Simulation summary

[r2SCAN+U] FeVF₈ (#4): density ρ = 3.07 g/cm3, E_compound − E_competing phases = 7 meV atom⁻¹
[r²SCAN] AgAc2O4 (I4/mmm): net magnetization = 0.00 μB per atom
[HSE] Bi4S3 (R3m): computed energy gap = 1.23 eV
[r2SCAN+U] CrSiO₄ (#109): net magnetization = 0.33 μB per atom
[r2SCAN+rVV10] NaZnP (#160): volume = 21.6 Å³ per atom
[r2SCAN+U] Cu₂CoO₃ (#59): net magnetization = 0.00 μB per atom
[r²SCAN] Ho3RhAu2Cd3 (P-62m), element: H: average binding energy of inserted H = 0.24 eV
[r2SCAN+rVV10] CsRb₄F₅ (#12): net magnetization = 0.00 μB per atom